First-principles data

Within DFT-r2SCAN, IrBa2O5 (space group Pnma, No. 62) (at a temperature of 600 K) is found to have a third-order force as a percentage of the second-order force for classical thermal displacements of 25, a percentage contribution of four-phonon processes to the scattering of heat-carrying phonons of 19 and a wave-like tunneling share of κL in percent of 42. MnSn(PO4)2 (space group P21/m) (at 600 K) was studied in r2SCAN+U, where its third-order force as a percentage of the second-order force for classical thermal displacements equals 18, its percentage contribution of four-phonon processes to the scattering of heat-carrying phonons equals 17 and its wave-like tunneling share of κL in percent equals 15. Within DFT-r2SCAN, RuLa2Ba4SbO12 (space group C2/m, No. 12) (at a temperature of 300 K) is found to have a third-order force as a percentage of the second-order force for classical thermal displacements of 15, a percentage contribution of four-phonon processes to the scattering of heat-carrying phonons of 20 and a wave-like tunneling share of κL in percent of 31. Within DFT-r2SCAN, Ga4B6O15 (space group R3, No. 146) (at a temperature of 300 K) is found to have a third-order force as a percentage of the second-order force for classical thermal displacements of 12, a percentage contribution of four-phonon processes to the scattering of heat-carrying phonons of 4 and a wave-like tunneling share of κL in percent of 5. Within DFT-r2SCAN, macedonite (PTO) (at a temperature of 300 K) is found to have a third-order force as a percentage of the second-order force for classical thermal displacements of 15, a percentage contribution of four-phonon processes to the scattering of heat-carrying phonons of 14 and a wave-like tunneling share of κL in percent of 6. Within DFT-r2SCAN, BaTiSi3O9 (space group P-6c2) (at 600 K) is found to have a third-order force as a percentage of the second-order force for classical thermal displacements of 19, a percentage contribution of four-phonon processes to the scattering of heat-carrying phonons of 14 and a wave-like tunneling share of κL in percent of 39. beta-tungsten monoboride (space group Cmcm, No. 63) (at a temperature of 600 K) was studied in DFT-r2SCAN, where its third-order force as a percentage of the second-order force for classical thermal displacements equals 17, its percentage contribution of four-phonon processes to the scattering of heat-carrying phonons equals 8 and its wave-like tunneling share of κL in percent equals 1. Within DFT-r2SCAN, palladseite (Pd17Se15) (at a temperature of 300 K) is found to have a third-order force as a percentage of the second-order force for classical thermal displacements of 20, a percentage contribution of four-phonon processes to the scattering of heat-carrying phonons of 11 and a wave-like tunneling share of κL in percent of 22. guyanaite (chromium oxyhydroxide) (space group Pmn21, No. 31) (at a temperature of 300 K) was studied in r2SCAN+U, where its third-order force as a percentage of the second-order force for classical thermal displacements equals 15, its percentage contribution of four-phonon processes to the scattering of heat-carrying phonons equals 4 and its wave-like tunneling share of κL in percent equals 0.00. Within DFT-r2SCAN, Cu3VTeS3 (space group R3m) (at 600 K) is found to have a third-order force as a percentage of the second-order force for classical thermal displacements of 28, a percentage contribution of four-phonon processes to the scattering of heat-carrying phonons of 20 and a wave-like tunneling share of κL in percent of 2. Within r2SCAN+U, NiCoF4 (space group Cmmm) (at 300 K) is found to have a third-order force as a percentage of the second-order force for classical thermal displacements of 20, a percentage contribution of four-phonon processes to the scattering of heat-carrying phonons of 11 and a wave-like tunneling share of κL in percent of 2. GeIrSe (space group P21, No. 4) (at a temperature of 300 K) was studied in DFT-r2SCAN, where its third-order force as a percentage of the second-order force for classical thermal displacements equals 13, its percentage contribution of four-phonon processes to the scattering of heat-carrying phonons equals 2 and its wave-like tunneling share of κL in percent equals 0.00.